Crystal & Space group & System & Method & Remark & Result \\
\hline
(11-24) twin boundary in WC-type WC & - & - & LAK + Landauer transport & the same calculation in r2SCAN missed its lab check on pure metals' clean boundaries; a lower structure may exist & resistance–area product (RA) 9.66 fΩ m²; mean probability of electron backscattering at the interface 66.3 %; Landauer conductance per unit area 0.06861 ×10¹⁵ S/m² \\
H-H bond scission in adsorbed H₂ to give 2 H* on Mo(110) precovered by 8.9 Cl nm⁻² & - & 1.12 nm² surface supercell & rev-vdW-DF2 & this method missed its lab check on clean surfaces' barriers & transition-state energy relative to the adsorbed reactant 0.57 eV; apparent activation barrier, referenced to the gas-phase reactant 0.52 eV \\
pseudomorphic Cu/Au(111) & - & 2 atomic layers & r2SCAN+rVV10 & - & workfunction 4.38 eV; shortest interfacial bond length to substrate Au 2.64 Å; first-layer Bader charge per atom 0.19 e; absolute value of the Hirshfeld-projected spin moment per atom, top layer 0.00 μ_B; top-layer εd relative to EF -2.17 eV \\
gaseous ReH4 & - & name: rhenium tetrahydride & ωB97M-V//ωB97X-D3(BJ) & - & energy of the relaxed cation relative to the cation at the neutral geometry -0.02 eV; E(anion, optimized) − E(anion, neutral geometry) -0.23 eV \\
the gas-phase reaction Zn(C2H5)Br → ZnHBr + C2H4 & - & - & r2SCAN+rVV10//PBE0-D3(BJ) & not checked against measurements & heat of reaction, ΔH, at 298 K 115.4 kJ/mol \\
Zr₃Al₂ & P4₂/mnm & - & RPBE//rev-vdW-DF2 & not checked against measurements & Gibbs formation energy at 200 °C, harmonic phonons -0.387 eV atom⁻¹; Gibbs formation energy at 300 °C, harmonic phonons -0.384 eV atom⁻¹; Gibbs formation energy at 400 °C, harmonic phonons -0.381 eV atom⁻¹ \\
one Nb atom on free-standing monolayer 1T-PtS2 with one S vacancy in the upper face & - & - & rev-vdW-DF2 on r2SCAN+rVV10 geometries & not checked against measurements; a trap on the path costs more to leave; from below, a trap on the path costs more to leave; assumes that the spin changes freely & Ea for penetration of the sheet from above, from the landing site 0.86 eV; through-sheet diffusion barrier from below, starting at the landing site 0.00 eV \\
WSi₂ & I4/mmm & (103) surface, axes: 3.2 × 3.2 × 7.9 Å & RPBE//rev-vdW-DF2 & not checked against measurements & specific surface energy 2.20 J/m² \\
polar orthorhombic (Pca21) Hf0.5Zr0.5O2 with Sr on 3.12% of the cation sites and compensating vacancies on 1.56% of the O sites & - & (001) film at +3% biaxial strain, one quasi-random Zr16Hf15SrO63 cell, single domain, axis 1 the long one and 3 along the polarization as counted from fluorite & PBEsol & not checked against measurements & piezoelectric modulus e33 -2.60 C m⁻²; piezoelectric modulus e31 -4.35 C m⁻²; piezoelectric modulus e32 -2.66 C m⁻²; piezoelectric modulus e15 -0.85 C m⁻²; piezoelectric modulus e24 0.23 C m⁻² \\
the reaction Ni(Me-amd)* → Ni* + Me-amd* on Ni-terminated δ-Ni2Si(100) (axes b < a < c) & - & Me-amd: N,N'-dimethylacetamidinate & rev-vdW-DF2 & this method puts whole depositions too far uphill & ΔEr (each adsorbed species calculated separately) 0.11 eV \\
HCl adsorbed on β-Si3N4(10-10) with 4.5 NH2 and 4.5 NH per nm² & - & coverage 0.76 per nm², intact & r2SCAN+rVV10 & at best metastable, as a reacted form is lower in r2SCAN+rVV10 & substrate deformation energy E_def,sub 0.01 eV; ΔE_def of the adsorbate 0.00 eV; interaction energy (E_int) of the distorted fragments, adsorbate and surface -0.22 eV; nonlocal dispersion contribution to the adsorption energy -0.13 eV; adsorption ΔZPE 0.03 eV; highest harmonic ν̃ of the adsorbate 2932 1/cm \\
reaction 9/2 [Cu(Me-amd)]2(g) + 9 [Al(CH3)2Cl]2(g) → Cu9Al4(s) + 9 Al(Me-amd)Cl2(g) + 5 Al(CH3)3(g) + 21 CH3(g) & - & Me-amd: N,N'-dimethylacetamidinate & rev-vdW-DF2 & this method missed its lab check, putting depositions too far uphill & ZPE-uncorrected reaction energy (electronic energies only) 29.25 eV; ΔG at 200 °C with each gas at 1 bar 10.40 eV; ΔG at 300 °C with each gas at 1 bar 6.95 eV; ΔG at 400 °C with each gas at 1 bar 3.55 eV \\
RbAu₄In₆ & P6̄m2 & DFT-r2SCAN optimised crystal structure & LAK & - & ρ₀λ product along a (constant mean free path approximation) 22.3 ×10⁻¹⁶ Ω m²; ρλ along the c axis at constant λ 12.6 ×10⁻¹⁶ Ω m²; ρ0λ from the directionally averaged conductivity in the constant-mean-free-path approximation 17.7 ×10⁻¹⁶ Ω m² \\
rearranged form of amorphous SiO2 with F & - & one impact of a neutral 25 eV Ar atom, incident along the normal, on a line that passes 0.56 Å from F 1.4 Å below the top and 0.92 Å from Si 2.3 Å below the top, slab at 0 K, at the moment of the greatest force on the projectile & r2SCAN molecular dynamics & one trajectory, not a mean; a learned potential made the glass & instantaneous force on the projectile 26.9 eV/Å; projectile distance to the closest fluorine atom 1.61 Å; depth of the impinging particle referenced to the topmost atom of the host (positive downwards) 0.12 Å \\
Si(100)-(2×1), with one H on each dimer atom, after replacing 3.4 H per nm² by F & - & removal of one surface atom as SiF(g), 1.18 nm² cell & HSE06//r2SCAN+rVV10 & not checked against measurements; an upper bound & removal energy at the easiest site found, with any ligands taken from the surface 6.16 eV \\
Ta(NH₂)Cl₄* → Ta(NH)Cl₄* + H* on the N-terminated ε-TaN(101̄1) surface & - & - & rev-vdW-DF2 & this method missed its lab check; a bond is so stretched that an adsorbate may be little more than its pieces; a lower path, on which other bonds change too, may exist; the barrier may be far too high, as the path may not begin at the reactant's lowest pose & transition-state energy relative to the adsorbed reactant 1.44 eV \\
ordered In₀.₁₂₅Al₀.₈₇₅N & Cm & Ni_{In}, chemically ordered alloy & r2SCAN with HSE06 band edges & a charge may not be stable; this method missed its lab check & highest stable defect charge state 2 e \\
unsupported (110) nanosheet comprising 8 cationic layers of orthorhombic Pca21-HfO₂ & - & polar axis: c, adsorbed HF: 1 per face, cell area: 36 Å² & PBEsol on r2SCAN+rVV10 geometries & not checked against measurements & specific surface energy (mean of both faces, relative to the crystal and free HF at 0 K) 0.51 J/m²; energy with respect to the bulk monoclinic (P21/c) phase and isolated HF at 0 K 204.2 meV per cation; relative energy of the parent bulk polymorph, referenced to bulk monoclinic P21/c 60.0 meV per cation; average adsorption energy E_ads per HF molecule, referenced to the clean slab (negative if favourable) -2.677 eV \\
GaN & - & v_{N}, net spin moment: 0 μB for charge +3, 1 μB for charge +2 & HSE06 & one charge is never the lowest (negative U); such values missed their lab check & Franck–Condon energy EFC in final charge state +3, from the ground-state geometry of initial charge state +2 0.84 eV; mean number of phonons emitted (Huang–Rhys factor) on relaxing in charge state +3 from the charge +2 geometry 37; effective phonon energy ħΩ in charge state +3, along the +3/+2 configuration coordinate 20 meV; Franck–Condon energy EFC in final charge state +2, from the ground-state geometry of initial charge state +3 0.95 eV; mean number of phonons emitted (Huang–Rhys factor) on relaxing in charge state +2 from the charge +3 geometry 38; effective phonon energy ħΩ in charge state +2, along the +3/+2 configuration coordinate 22 meV \\
Mg_Al substitution at the Σ3 (112)[11̄0] STGB in CsCl-type NiAl & - & boundary loaded with 1.24 solute atoms per nm² & PBEsol & not checked against measurements & lowest segregation energy relative to the same kind of site in bulk NiAl (negative if bound) -0.10 eV \\
amorphous InGaZnO_x (In/Ga/Zn molar ratio 1/3/2) & - & O atom (bonded to 1 In, 1 Ga and 2 Zn; 2.58 Å from the defect) at an O vacancy holding two H (charge 0; as two H on metals; the missing O was bonded to 1 Ga and 3 Zn; nearest metals Ga at 1.8 Å, Zn at 2.0 Å, Zn at 2.2 Å, Zn at 2.2 Å and Ga at 3.0 Å) & r2SCAN & not checked against measurements; a learned potential made the glass; with the core hole its sign may differ & initial-state O 1s core-level binding energy shift relative to the O average in the defect-free film 0.15 eV; initial-state O 1s core-level shift (CLS) from the same atom's binding energy in the pristine structure 0.29 eV \\
CuAl₂ & I4/mcm & Mg_{Cu} & PBEsol & not checked against measurements & ΔEf relative to the most stable Mg site (Cu-rich limit set by E_f = 0 for a native defect) 1.99 eV; ΔEf relative to the most stable Mg site (Al-rich limit set by E_f = 0 for a native defect) 0.65 eV; formation energy above that of the most favorable Mg site, for chemical potentials at the middle of their allowed range 1.32 eV \\
vacancy-compensated Ca-doped Pca2₁ HfO₂, Ca on 3.12% of cation sites and vacancies on 1.56% of O sites & - & in-plane cell vectors of the polar phase's (001) plane scaled by -1% biaxial strain, own orientation of lowest energy, one special quasi-random Hf₃₁CaO₆₃ cell & HSE06 on r2SCAN+rVV10 geometries & not checked against measurements & energy of the highest filled state with respect to the polar Pca2_1 film's, with the anions as the alignment reference 0.00 eV; CBO with respect to the polar Pca21 film, aligned at the anions 0.00 eV \\
amorphous Ga-Zn oxide (Ga:Zn = 1:5) & - & Zn atom (bonded to 4 O at 1.89 to 2.13 Å) (the higher in coupling of 2 such), defect-free, quenched sample 1 & r2SCAN with semicore states & such values missed their lab check; a learned potential made the glass & ⁶⁷Zn quadrupole coupling constant (C_Q) 36.2 MHz \\